When LiSi2BO6 (I-4) is calculated with r²SCAN, the net moment is 0.00 μB/atom. When orthorhombic BiLaO$_2$Te (Cmcm) is calculated with PBE, the net moment is 0.00 μB/atom. When aragonite-type LaBO$_3$ is calculated with PBE, the net moment is 0.00 μB/atom. When rhombohedral CeNaCs$_2$F$_6$ (R$\bar{3}$m) is calculated with r2SCAN+U (remark: the magnetic order is undecided), the net moment is 0.10 μB/atom. When tetragonal V$_2$CuO$_6$ (I4$_1$22) is calculated with r2SCAN+U, the net moment is 0.11 μB/atom. When tetragonal MgNaN (P4/nmm) is calculated with r2SCAN+rVV10, the net moment is 0.00 μB/atom. We ran PBEsol on orthorhombic Ca$_2$Si and found that its net moment is 0.00 μB/atom. We ran PBE on trigonal Mg$_2$SrP$_2$ (P$\bar{3}$m1) and found that its net moment is 0.00 μB/atom. When monoclinic LiB$_3$O$_5$ (P2$_1$) is calculated with r²SCAN, the net moment is 0.00 μB/atom. When hexagonal SnCu (P$\bar{6}$m2) is calculated with r2SCAN+rVV10, the net moment is 0.00 μB/atom. We ran r²SCAN on orthorhombic Pb$_4$LiCs$_3$ (Cmcm) and found that its net moment is 0.00 μB/atom. When GeH (I213) is calculated with r²SCAN, the net moment is 0.00 μB/atom. We ran r2SCANh on orthorhombic CuLi$_3$O$_2$ (Cmme) and found that its net moment is 0.00 μB/atom. When orthorhombic NiTc$_5$Y$_3$Si$_6$ (F222) is calculated with r2SCAN+rVV10, the net moment is 0.00 μB/atom. We ran PBE on tetragonal Fe$_2$CsP$_2$ (I4/mmm) and found that its net moment is 0.00 μB/atom. We ran r2SCAN+rVV10 on rhombohedral AlLaH$_6$ (R$\bar{3}$m) and found that its net moment is 0.00 μB/atom.